DD-r2SCAN gives the In–Ga complex (InSn–GaSn) in rutile SnO$_2$ (in its lowest form at each charge) (remark: not checked against measurements) a ΔV$_{rel}$ (q = -1, E$_F$ = E$_V$) of 1.2 Å3 and a defect relaxation volume in charge state -1 at E$_F$ = E$_{CBM}$ of -7.4 Å3.

HSEsol gives Mg on Al's site next to interstitial H in rhombohedral LaAlO3 [R-3c] (in its lowest form at each charge) (remark: rough, as the host's stress is far from linear; not checked against measurements) a ΔV$_{rel}$ (q = +1, E$_F$ = E$_V$) of 10.5 Å3 and a defect relaxation volume in charge state +1 at E$_F$ = E$_{CBM}$ of 8.7 Å3.

DD-r2SCAN gives Mg on In's site next to N on O's site in bixbyite In2O3 [Ia-3] (in its lowest form at each charge) (remark: not checked against measurements) a ΔV$_{rel}$ (q = +2, E$_F$ = E$_V$) of 4.1 Å3 and a defect relaxation volume in charge state +2 at E$_F$ = E$_{CBM}$ of 15.5 Å3.

HSE06 gives the Si–Ca complex (SiGa–CaGa) in β-Ga$_2$O$_3$ (in its lowest form at each charge) (remark: not checked against measurements) a ΔV$_{rel}$ (q = +1, E$_F$ = E$_V$) of 8.8 Å3 and a defect relaxation volume in charge state +1 at E$_F$ = E$_{CBM}$ of 16.2 Å3.

HSE06 gives P on C's site next to vanadium (V, which isn't a vacancy) on Si's site in 4H-SiC [P63mc] (in its lowest form at each charge) (remark: not checked against measurements) a ΔV$_{rel}$ (q = +1, E$_F$ = E$_V$) of 13.1 Å3, a defect relaxation volume in charge state +1 at E$_F$ = E$_{CBM}$ of 13.5 Å3, a linear strain dependence of the formation energy under in-plane biaxial tension on (001), defect charge +1, Fermi level pinned at the valence band edge of -499 meV/%, a strain derivative of the defect formation energy for uniaxial stress along [100] (tensile strain positive), charge state +1, E$_F$ at the VBM, minimum over defect orientations of -198 meV/% and a max ∂E$_{form}$/∂ε for [100] uniaxial stress, tension positive, maximum taken over orientations, charge state q = +1, ε$_F$ = VBM of -196 meV/%.

HSE06 gives the H–Sn complex (H$_{\mathrm{i}}$–Sn$_{\mathrm{In}}$) in zinc-blende InP (in its lowest form at each charge) a defect relaxation volume for q = 0 of 9.0 Å3, a rate of change of formation energy with (001) in-plane biaxial tensile strain at charge 0 of -36 meV/%, a lowest slope of formation energy vs. tensile strain among defect orientations, uniaxial stress along [110], charge 0 of -38 meV/% and a rate of change of the formation energy with uniaxial-stress tensile strain along [110], q = 0, highest value over orientations of 2 meV/%.

HSE06 gives an interstitial S atom (S$_{\mathrm{i}}$) in BN [F-43m] (in the lowest form on its migration path) (remark: not checked against measurements) a defect relaxation volume for q = 0 of 19.5 Å3.

HSE06 gives the Ti–Sr complex (TiHf–SrHf) in HfZrO$_4$ [Pc] (an ordered alloy, in its lowest form at each charge) (remark: the pair may not be bound; not checked against measurements) a ΔV$_{rel}$ (q = -3, E$_F$ = E$_V$) of 15.6 Å3 and a defect relaxation volume in charge state -3 at E$_F$ = E$_{CBM}$ of 10.4 Å3.